Cs2NiO12Pu3 [R-3m] was studied in r2SCAN meta-GGA, where its electron band mass equals 11.00 m_e.
Zn2TeSe [I-42d] was studied in r²SCAN+rVV10, where its electron band mass equals 0.12 m_e.
Br6HgNb [C2/m] was studied in r²SCAN+rVV10, where its electron band mass equals 3.00 m_e.
C2H4O [P2_1/c] was studied in r²SCAN+rVV10, where its electron band mass equals 0.84 m_e.
Within r2SCAN meta-GGA, Li2Rb2S4Zr [C2/m] is found to have an electron band mass of 0.68 m_e.
CeK3O6Sb2 [P-3m1] was studied in r²SCAN+U, where its electron band mass equals 1.10 m_e.
FeLi3N2 [Ibam] was studied in r2SCAN meta-GGA, where its electron band mass equals 4.70 m_e.
As6Ca3Pm2U [C2/m] was studied in r²SCAN+rVV10, where its electron band mass equals 12.00 m_e.
Within r²SCAN+rVV10, Ce3Na3S8Th [R-3m] is found to have an electron band mass of 13.00 m_e.
EuK2MgSb2 [Pmc2_1] was studied in r²SCAN+rVV10, where its electron band mass equals 0.52 m_e.
NaNbAs2O7 [P1] was studied in r2SCAN meta-GGA, where its electron band mass equals 4.40 m_e.
Within r2SCAN meta-GGA, Fr3O4Os [I4/mmm] is found to have an electron band mass of 12.00 m_e.
C8H22N8NiO10 [P-1] was studied in r²SCAN+rVV10, where its electron band mass equals 24.00 m_e.
Al2Cl2I6Mn [C2/m] was studied in r²SCAN+U+rVV10, where its electron band mass equals 12.00 m_e.
GeIn2N4Zn [I-42m] was studied in r2SCAN meta-GGA, where its electron band mass equals 0.10 m_e.
Within r2SCAN meta-GGA, GdO4V [I4_1/amd] is found to have an electron band mass of 1.30 m_e.
CaYbGe2N4 [I-4] was studied in r2SCAN meta-GGA, where its electron band mass equals 0.38 m_e.
Be4H2O9Si2 [Cmc2_1] was studied in r2SCAN meta-GGA, where its electron band mass equals 0.53 m_e.
Ca2GaInSe5 [Cmc2_1] was studied in r²SCAN+rVV10, where its electron band mass equals 0.38 m_e.
Cu3Mo2O9 [P-1] was studied in r2SCAN meta-GGA, where its electron band mass equals 26.00 m_e.
Within r2SCAN meta-GGA, F6Mg2Zn [Pnnm] is found to have an electron band mass of 0.56 m_e.
InO5PV [P-1] was studied in r²SCAN+U, where its electron band mass equals 7.10 m_e.
Within r2SCAN meta-GGA, Bi2CaO4 [Imma] is found to have an electron band mass of 0.75 m_e.
Within r2SCAN meta-GGA, Na4GaIr3S8 [R-3m] is found to have an electron band mass of 0.47 m_e.